DFT results

* RuPt2CuAl8 (P422), neutral Pt vacancy (next to 8 Al and 2 Cu), 24-atom host supercell, chemical potentials taken from the elemental phases: LAK (remark: doubtful: it includes the strain energy of another functional's geometry) formation energy 2.77 eV